Relaxed structures from a DFT study of SiH2I2 adsorbed on Si-terminated TaSi2(10-12) precovered with 7.9 CH3O per nm²

They can include metastable forms and reference structures, such as a clean host or a free molecule. Learned potentials proposed many of the starting structures, and made any amorphous part.

A slab (C12H36O12Si60Ta27), relaxed in rev-vdW-DF2 with the first 45 atoms held:
147
Lattice="14.3049 0 0 -4.6427 10.6756 0 0 0 30" pbc="T T F"
Si 10.787 1.638 6
Si 6.519 2.264 6.038
Si -0.298 5.197 6
Si 9.74 5.822 6.038
Si 2.923 8.755 6
Si -1.344 9.381 6.038
Si 13.721 0.529 6.488
Si 2.636 4.087 6.488
Si 5.857 7.646 6.488
Ta 8.317 0.564 6.88
Si 4.068 1.101 6.86
Ta 11.538 4.123 6.88
Si 7.289 4.66 6.86
Ta 0.454 7.681 6.88
Si 10.509 8.218 6.86
Ta 0.257 3.004 7.31
Ta 3.478 6.563 7.31
Ta 6.698 10.121 7.31
Ta 1.67 0.107 7.74
Ta 4.891 3.665 7.74
Ta 8.112 7.224 7.74
Si 9.069 3.049 7.759
Si -2.015 6.607 7.759
Si 1.205 10.166 7.759
Si 12.182 1.921 8.132
Si 1.098 5.48 8.132
Si 4.319 9.038 8.132
Si 6.761 2.045 8.581
Si 2.493 2.671 8.62
Si 9.981 5.604 8.581
Si 5.714 6.229 8.62
Si -1.103 9.162 8.581
Si 8.935 9.788 8.62
Si 9.695 0.936 9.069
Si -1.389 4.494 9.069
Si 1.831 8.053 9.069
Si 0.042 1.508 9.442
Si 3.263 5.067 9.442
Si 6.483 8.625 9.442
Ta 4.291 0.971 9.461
Ta 7.512 4.53 9.461
Ta 10.733 8.088 9.461
Ta 10.536 3.411 9.891
Ta -0.548 6.97 9.891
Ta 2.672 10.528 9.891
Si 5.038 3.434 10.305
Ta 0.861 4.054 10.314
Ta 4.06 7.636 10.294
Si -2.826 10.56 10.329
Ta 11.958 0.551 10.369
Si 8.292 7.043 10.356
Si 8.123 2.332 10.669
Si 11.385 5.853 10.725
Si 0.32 9.439 10.777
Si 2.719 2.435 11.204
Si 12.791 3.099 11.177
Si 5.921 6.045 11.226
Si 1.679 6.657 11.169
Si 9.21 9.576 11.171
Si 4.942 10.188 11.156
Si 5.666 1.396 11.648
Si -2.119 8.454 11.657
Si 8.876 4.955 11.769
Ta 0.296 1.352 12.01
Si 10.217 1.855 12.011
Ta 3.515 4.968 11.962
Si -0.771 5.52 12.124
Ta 6.701 8.515 12.056
Si 2.489 9.015 12.127
Ta 3.384 0.257 12.425
Ta 6.501 3.845 12.393
Ta 9.837 7.39 12.514
Ta 7.867 0.817 12.774
Si 1.213 4.212 12.837
Ta 11.118 4.303 12.915
Si 4.269 7.424 12.891
Ta 0.103 8.029 12.999
Si 12.27 1.781 13.148
Si 4.165 2.715 13.187
Si -3.565 9.813 13.279
Si 8.73 3.082 13.446
Si 7.379 6.426 13.354
Si 8.248 9.968 13.634
O 0.77 2.788 13.713
Si -2.304 6.752 13.69
Si 5.005 9.823 13.745
Si 2.057 6.37 13.764
O 6.463 5.223 14.248
O 8.789 6.622 14.383
Si 4.936 0.1 14.507
O 6.582 0.752 14.611
O 9.754 3.786 14.669
O 11.927 5.306 14.746
O -1.268 7.615 14.739
O 0.773 9.154 14.82
H 1.796 1.649 15.094
C 1.086 2.487 15.079
H -0.319 5.217 15.183
H 3.831 4.583 15.347
O 8.069 9.883 15.314
O 2.188 5.865 15.396
O 5.016 9.643 15.427
H 10.465 2.056 15.629
H 0.155 2.198 15.587
H 1.519 3.374 15.563
H -1.298 3.777 15.618
C 6.628 4.832 15.611
C -1.286 4.875 15.58
H 5.983 7.804 15.59
H 2.705 8.944 15.58
H 7.317 2.242 15.841
H 5.957 3.983 15.799
H 7.668 4.532 15.811
C 9.067 6.917 15.753
H 9.74 7.784 15.79
C 7.175 1.151 15.861
H 3.865 2.427 15.883
C 10.128 3.078 15.868
C 1.661 8.802 15.899
H -1.951 9.205 15.901
H 8.146 0.649 15.967
C 3.373 5.361 15.984
C -1.607 8.167 16.02
H -4.343 10.405 16.031
O 4.378 0.411 16.077
H 4.114 6.166 16.123
H 9.555 6.043 16.214
H 1.495 7.752 16.16
C 5.537 8.595 16.221
H 6.355 5.668 16.275
H 8.143 7.169 16.293
C 8.896 10.399 16.33
H 10.932 3.64 16.356
H 9.26 3.032 16.544
H -2.403 7.553 16.469
H 13.238 0.754 16.593
C 3.998 1.642 16.649
H -1.425 5.291 16.592
H 6.521 0.88 16.699
H -0.721 8.148 16.666
H 4.722 8.159 16.825
H 1.438 9.445 16.761
H 6.315 8.987 16.893
H 3.125 4.93 16.97
H 3.047 1.517 17.195
H 8.787 9.77 17.23
H 4.763 1.99 17.369
